According to PET-OMat-S (machine-learned potential), Ni7 Si3 (C2/m, no. 12) has a G_VRH of 72.96 GPa, a VRH-averaged elastic modulus E of 195.1 GPa, a polycrystalline Poisson's ratio ν (Hill average) of 0.337, a polycrystalline P-wave velocity of 6.271 km/s, a polycrystalline shear wave velocity of 3.111 km/s and an elastic Debye temperature θD of 468.7 K. At the PBEsol+DMFT level, neutral interstitial Ca in 6H-perovskite Ba3CaRu2O9 (cell size N_atoms = 30) (remark: not the ground state; doubtful: the result may owe much to the strain of another method's geometry) shows a largest screened d-shell local moment in the paramagnetic phase of 1.617 Bohr magnetons and a maximum instantaneous local moment of a d shell of 2.159 Bohr magnetons. According to r2SCAN+rVV10, Te-site Sb (site 5 of 5) in Se3 Te5 Zn8 (P3m1, no. 156) (on 1 of 15 sublattice sites) (remark: doubtful) has a net spin magnetization integrated over the cell of 0.423 Bohr magnetons and a maximum site-projected spin moment of 0.079 Bohr magnetons. At the LDA level, Te-site Se (site 1 of 3) in Sn5 Te6 (C2/m, no. 12) (on 1 of 18 sublattice sites) (remark: doubtful: it includes the strain energy of another functional's geometry) shows a substitutional energy of -0.20 eV. According to r²SCAN, Li8O2BrCl3 (Amm2) has an average volume per atom of 13.5 A^3/atom. At the r²SCAN level, K1 Rh1 Se2 (R-3m, no. 166) shows an average volume per atom of 22.9 A^3/atom. At the HSE06 level, the (110) face of La1 O6 Sc2 Y1 (Pmn21, no. 31) (9.3 Å thick film) shows an ionisation energy of 5.69 eV. At the r²SCAN level, Si16 V9 Zn2 (P1, no. 1) (dopants on nearby sites) (remark: doubtful) shows a pair binding energy (negative = bound) of 0.136 eV. At the r²SCAN level, Ge1 Mn8 (I4/mmm, no. 139) shows an a-axis lattice constant of 7.454 Å, a lattice constant c of 3.509 Å, a crystallographic density Dx of 8.724 g/cc, a mean nearest-neighbour (NN) spacing of 2.357 Å and an average bond length from Ge to its 12 closest atoms of 2.562 Å. At the r2SCAN+rVV10 level, a neutral Ti vacancy (site 2 of 4) in ZrTi7N8 (Cmmm) (32-atom cell, from the pure elements) shows a formation enthalpy of 3.94 eV. At the PBEsol level, the (010) face of B1 Ga4 N1 P4 (Cm, no. 8) (7.2 Å thick film) shows a specific surface energy of 0.73 J/m2. According to LDA, neutral interstitial O in Bi1 K3 O4 (P-1, no. 2) (32-atom supercell, referenced to the pure elements) (remark: doubtful: it includes the strain energy of another functional's geometry) has a formation enthalpy of -0.01 eV. According to MGGAC, SrAl3Si (I4mm) has a N(E) within ~0.4 eV of EF of 0.299 states/eV per atom. According to r2SCAN+D3(BJ), a sheet of Mg2VI6 (C2/m) (1 layer) has a cleavage energy of 0.20 J/m2. At the r2SCAN-L level, the (11-20) face of Ag1 I5 Na4 (R-3m, no. 166) (8.9 Å thick film) (remark: doubtful: it includes the strain energy of another functional's geometry) shows a specific surface energy of 0.21 J/m2. At the r²SCAN level, a neutral Au vacancy in Au1 Ba2 Cu1 (Amm2, no. 38) (cell size N_atoms = 24) shows a N(E) within ~0.4 eV of EF of 0.749 states/eV per atom.